Calculated properties

gaseous RhH(Me-amd)(GeH3)(CO), Me-amd: N,N'-dimethylacetamidinate
functional: ωB97X-D3(BJ)
permanent dipole moment: 3.90 D

excess Ge atom in non-crystalline In2O3, total charge +4, sample mean over the set of cells
functional: DD-PBE0 on r²SCAN geometries
remark: not checked against measurements; a learned potential made the glass; a lower path may be missing
migration barrier over 10 Å from the lowest-energy site: 3.27 eV

non-crystalline In-Ga oxide of metal composition In:Ga = 1:2, Ga atom (bonded to 5 O at 1.90 to 1.97 Å), melt-quench model no. 8, without defects
functional: LAK on r²SCAN geometries
remark: such values missed their lab check; a learned potential made the glass
C_Q (e²qQ/h) of ⁷¹Ga: 15.0 MHz

non-crystalline Ga-Zn oxide of metal composition Ga:Zn = 5:1, O atom (bonded to 4 Ga; 2.78 Å from the defect) at an O vacancy holding one H (charge +1; as H on metal; the missing O was bonded to 3 Ga; nearest metals Ga at 1.7 Å, Ga at 2.3 Å, Ga at 2.5 Å, Ga at 2.9 Å and Ga at 3.3 Å)
functional: r2SCAN
remark: not checked against measurements; a learned potential made the glass; without the cell's charged background, about 0.2 eV higher per unit of positive charge; with the core hole its sign may differ
O 1s binding energy shift without final-state effects, relative to the O average in the defect-free film: 0.18 eV
O 1s BE shift (initial state only, same atom, defective minus pristine): 0.23 eV

amorphous In-Ga oxide (In:Ga = 2:1), In atom (bonded to 6 O; to 5 O without the defect; 2.07 Å from the defect) at an O vacancy (charge +2; the missing O was bonded to 3 In and 1 Ga; nearest metals Ga at 1.8 Å, In at 2.1 Å, In at 2.1 Å, In at 2.6 Å and Ga at 3.8 Å)
functional: r2SCAN
remark: not checked against measurements; a learned potential made the glass; includes a lasting rearrangement of the glass; without the cell's charged background, about 0.2 eV higher per unit of positive charge; with the core hole its sign may differ
In 1s binding energy shift without final-state effects, relative to the In average in the defect-free film: -0.04 eV
In 1s BE shift (initial state only, same atom, defective minus pristine): -0.09 eV

WZ ZnO(0001) between N-terminated MoN(0001) plates with no voltage across them, single-domain film of 8 cation layers, abrupt interfaces, NiAs-type MoN coherently strained to the film
functional: PBEsol on r²SCAN+rVV10 geometries
remark: not checked against measurements; an electrode reconstructed; carriers spilled into the film in r2SCAN+rVV10, so barriers and fields reflect a pinned band edge, not the interface
internal electric field along the film normal (positive along the polarization): -2.8 MV/cm

non-crystalline Ga-Zn oxide of metal composition Ga:Zn = 1:1, Ga atom (bonded to 4 O; 3.39 Å from the defect) at an O vacancy (charge 0; the missing O was bonded to 2 Ga and 1 Zn; nearest metals Zn at 1.4 Å, Ga at 1.7 Å, Ga at 3.0 Å, Ga at 3.1 Å and Ga at 3.4 Å)
functional: LAK on r²SCAN geometries
remark: such values missed their lab check; a learned potential made the glass; the sign means little, as η is near 1
C_Q (e²qQ/h) of ⁷¹Ga: 18.6 MHz

out-diffusion of oxygen at the (0001) face of ruthenium, least strongly bound atom of the O adlayer (10.5 nm⁻², 6 per cell), from its lowest-energy site within 2.15 Å below the surface to its lowest-energy adsorption site, other adatoms remaining on the surface
functional: RPBE + harmonic transition-state theory on rescaled rev-vdW-DF2 geometries and vibrations
remark: not checked against measurements
decadic logarithm of the 200 °C rate coefficient in s⁻¹: -0.2
decadic logarithm of the 300 °C rate coefficient in s⁻¹: 2.2
decadic logarithm of the 400 °C rate coefficient in s⁻¹: 3.8

one adsorbed Sb atom on an Ag(100) substrate
functional: PBEsol
remark: the same calculation in r2SCAN+rVV10 missed its lab check on barriers
lowest-barrier direction's hop activation energy: 0.800 eV
exchange-mechanism migration barrier of the adatom at the surface: 0.733 eV

pristine Cu(100), Si atom (in H8NSi3; bonded to 2 H and N, and to 4 Cu of the surface) of reacted trisilylamine (split into H8NSi3 (on Cu) and H (on Cu)), coverage 0.99 × 10¹⁴ cm⁻²
functional: r²SCAN+rVV10
remark: other products may be lower
shortest Si–H bond length: 1.49 Å
longest Si–H bond length: 1.60 Å
d(Si–N): 1.84 Å
minimum Si–Cu bond distance to the substrate: 2.41 Å
distance from Si to the farthest surface Cu atom bonded to it: 2.55 Å
height above the topmost non-hydrogen atom of the adsorbate-free surface: 1.8 Å

OH2 substituting for Se in freestanding monolayer 2H-WSe2
functional: r²SCAN+rVV10
remark: the same atoms are lower as another defect; a lower bound, as the guest's own compounds aren't counted; not checked against measurements
neutral-defect formation energy (tungsten-rich, O from gaseous O2, H from gaseous H2): -0.75 eV
neutral-defect formation energy (selenium-rich, O from gaseous O2, H from gaseous H2): 0.06 eV

α-GaN, complex of a Cd-for-Ga substitution and a Mn-for-Ga substitution, charge -1, spin 2, about Cs symmetry, nucleus: Ga with 4 N at 1.94 to 1.95 Å, 3.2 Å from the atom with the most spin, mean of 2 alike
functional: HSE06
remark: the isotropic part lacks core polarization
gallium-69 contact hyperfine constant: 13.1 MHz
b(⁶⁹Ga) (axial hf term, A∥ = a + 2b): 0.81 MHz

amorphous Si2N2O with 1.7 NH2, 3.4 OH and 3.4 NH per nm², reaction NH2* + H2S → SH* + NH3 (surface group's replacement), in-plane supercell area of 1.18 nm²
functional: r²SCAN+rVV10
remark: not checked against measurements; its edge-sharing tetrahedra may be unusually reactive; one patch of a glass that a learned potential made
ΔE from infinitely separated reactants to infinitely separated products: 0.00 eV

HfZrO4 (Pc), complex of a F-for-O substitution and a Si-for-Hf substitution, polar orthorhombic phase, Hf and Zr in alternate (001) planes, charge 0, spin 1/2, on the O site with 2 Hf and 1 Zr at a mean 2.11 Å, about C1 symmetry, nucleus: O with 1 Si at 1.70 Å and 2 Zr at 2.11 to 2.26 Å, 1.7 Å from the atom with the most spin
functional: PBEsol on HSE06 geometries
remark: this charge is never the stable one
¹⁷O isotropic hyperfine coupling constant: -40.1 MHz
¹⁷O anisotropic HFCC A_aniso (A∥ = A_iso + 2A_aniso): -5.59 MHz
C_Q(¹⁷O): -2.94 MHz
integrated spin magnetization in the atom's Voronoi volume: 0.039 electrons

MgZn3Se4 (P-43m), Si-for-Se substitution, ordered alloy
functional: r²SCAN with HSE06 band edges
remark: the host's gap may be too narrow
(-/0) level relative to the valence band maximum: 1.35 eV
(-/0) level's depth below the conduction band minimum: 1.28 eV

the reaction SiH3N(CH3)2* → SiH2N(CH3)2* + H* on Co/Si-terminated CoSi(100) precovered with 3.4 N(CH3)2 per nm², 1.17 nm² cell
functional: optB88-vdW//rev-vdW-DF2
remark: the same calculation in rev-vdW-DF2 missed its lab check on clean surfaces' barriers; the layer rearranges into a higher form than its reference, and a lower one may exist; it may split as it lands
activation energy from the adsorbed reactant: 0.08 eV

the reaction MoH2Cp2* → MoHCp2* + H* on Mo(321) precovered with 10.8 H per nm², 1.67 nm² cell
functional: optB88-vdW//rev-vdW-DF2
remark: the same calculation in rev-vdW-DF2 missed its lab check on clean surfaces' barriers; an adsorbate's ring lies on the surface, and has nearly left its metal
activation energy from the adsorbed reactant: 0.09 eV

a 5-atom Bi cluster on bare β-Si3N4(0001), lowest form found, unreacted with the surface
functional: rev-vdW-DF2
remark: the same calculation in r2SCAN+rVV10 missed its lab check; the surface is metastable, as it has a lower form
per-atom dissociation energy of the supported cluster into isolated adatoms: 0.62 eV
energy to remove one atom from the cluster as an isolated adatom: 0.10 eV
mean adsorption energy per atom relative to free atoms (positive = exothermic): 3.67 eV
E_frag (3 + 2 atoms, fragments adsorbed): -0.16 eV

reaction IrCp(CO)2* + O* → IrCp(CO)* + CO2* on Ir(100)
functional: optB88-vdW//rev-vdW-DF2
remark: this method puts whole depositions too far uphill; an adsorbate's ring lies on the surface, and has nearly left its metal
reaction energy E_rxn, non-interacting separate adsorbates: 0.50 eV

monoclinic HfO2 (P21/c), Si on Hf's site next to W on Hf's site, net spin 1 μB at charge +1 and 2 μB at charge 0, in a metastable form at charge +1
functional: DD-r²SCAN
remark: such values missed their lab check
reorganisation energy λ for q = +1, starting at the q = 0 equilibrium geometry: 0.94 eV
HR factor, q = +1, starting at the q = 0 geometry: 18
ħΩ (charge +1, +1/0 configuration coordinate): 45 meV
reorganisation energy λ for q = 0, starting at the q = +1 equilibrium geometry: 0.97 eV
HR factor, q = 0, starting at the q = +1 geometry: 19
ħΩ (charge 0, +1/0 configuration coordinate): 44 meV

amorphous In-Ga-Zn oxide (In:Ga:Zn = 3:1:1), O atom (neighbours In at 2.10 Å (which has 6 O), Zn at 2.11 Å (4 O), In at 2.12 Å (5 O), In at 2.23 Å (6 O)), defect-free, quenched sample 8, 1 eV broadening, energy scale calibrated to ZnO's measured peak
functional: r²SCAN with half a core hole
remark: not checked against measurements; a learned potential made the glass
oxygen K-edge photoabsorption cross section at peak 1 of 2: 1.18 Mb
maximum cross-section σ_max of O K-edge absorption peak 2 of 2: 1.10 Mb

w-AlN, complex of a Ge-for-Al substitution and a Zn-for-Al substitution, charge -1, spin 1/2, about C1 symmetry, nucleus: Ge with 4 N at 1.90 to 2.00 Å, part of the defect and with the most spin
functional: r²SCAN on HSE06 geometries
remark: this charge is never the stable one; the isotropic part lacks core polarization
a_iso(⁷³Ge): -512 MHz
anisotropic ⁷³Ge hyperfine coupling constant b (A∥ = a + 2b): -9.04 MHz

amorphous Al2O3 surface at a coverage of 7.2 OH per nm², O atom (bonded to C and Si; one of 2 alike) of intact adsorbed (3-aminopropyl)triethoxysilane, coverage 0.45 × 10¹⁴ cm⁻²
functional: r²SCAN ΔSCF on r²SCAN+rVV10 geometries
remark: not checked against measurements; one small patch, and a learned potential made the glass; the surface is metastable, as it has a lower form
core-level O 1s binding-energy shift (relative to O bonded to C and Si in gaseous APTES): 0.00 eV
initial-state part of the O 1s shift (relative to O bonded to C and Si in gaseous APTES): 0.69 eV
final-state (screening) part of the O 1s shift (relative to O bonded to C and Si in gaseous APTES): -0.69 eV

*Mo(NH2)(PF3)3 → *Mo(PF3)3 + *NH2 on β-Mo2N(001) (Mo/N-terminated)
functional: harmonic transition-state theory on optB88-vdW//rev-vdW-DF2
remark: the same calculation in rev-vdW-DF2 missed its lab check on barriers
log10 of the rate constant of the forward reaction in s⁻¹ at 200 °C: 2.7
log10 of the rate constant of the forward reaction in s⁻¹ at 300 °C: 4.6
log10 of the rate constant of the forward reaction in s⁻¹ at 400 °C: 5.9
lg(k_rev/s⁻¹) at 300 °C, site-normalised, unit coverages: 9.6